DFT results

DFT-r2SCAN predicts that the (10-17) face of rhombohedral Zr2MgLuSrN5 [R3m] (remark: may be polar) has a surface energy of 1.46 J/m².